Task: estimate the BLYP result for Ir4CuNi3 (#2) (remark: doubtful: it includes the strain energy of another functional's geometry).
Answer: relative energy E_rel (reference: Fmm2 ordering) -1.588 meV per atom

Q: What does B3PW91 give for Ag2HgSnS2Se2 (Amm2) (remark: doubtful: it includes the strain energy of another functional's geometry)?
A: The relative energy E_rel (reference: Fmm2 ordering) is 1.248 meV per atom.

Task: estimate the DFT (r2SCAN) result for Ag2HgSiSe2Te2 (#8) (Cm order with 58% unlike pairs).
Answer: relative energy E_rel (reference: Fmm2 ordering) -1.162 meV per atom

Task: estimate the hybrid DFT (HSE06) result for Cu2HgSiSe2Te2 (#39) (remark: doubtful: it includes the strain energy of another functional's geometry).
Answer: relative energy E_rel (reference: Fmm2 ordering) 21.21 meV per atom

Q: What does RPA@r²SCAN give for Cr3FeCo4 (#25)?
A: The relative energy E_rel (reference: Fmm2 ordering) is 1.447 meV per atom.

Task: estimate the DFT (PBEsol) result for Li2HgSiS2Se2 (#5).
Answer: relative energy E_rel (reference: Fmm2 ordering) -1.318 meV per atom

Q: What does B3PW91 give for Li2HgSnS2Te2 (#40) (remark: doubtful: it includes the strain energy of another functional's geometry)?
A: The relative energy E_rel (reference: Fmm2 ordering) is 79.19 meV per atom.

Q: What does r²SCAN0 give for Cu2HgSnS2Se2 (#40) (remark: doubtful: it includes the strain energy of another functional's geometry)?
A: The relative energy E_rel (reference: Fmm2 ordering) is 23.30 meV per atom.

Task: estimate the optPBE-vdW result for Ag2SnSiTe4 (#5) (remark: doubtful: it includes the strain energy of another functional's geometry).
Answer: relative energy E_rel (reference: Fmm2 ordering) 43.66 meV per atom

Task: estimate the hybrid DFT (HSE06) result for Ir2Pd2CoNi3Si4 (Amm2) (remark: doubtful: it includes the strain energy of another functional's geometry).
Answer: relative energy E_rel (reference: Fmm2 ordering) 6.209 meV per atom

Q: What does TM give for Ag2CdSiSe2Te2 (#8) (remark: doubtful: it includes the strain energy of another functional's geometry)?
A: The relative energy E_rel (reference: Fmm2 ordering) is -5.132 meV per atom.

Q: What does rev-vdW-DF2 give for PbHg3S2Se2 (Pmm2) (Amm2 order) (remark: doubtful: it includes the strain energy of another functional's geometry)?
A: The relative energy E_rel (reference: Fmm2 ordering) is 8.517 meV per atom.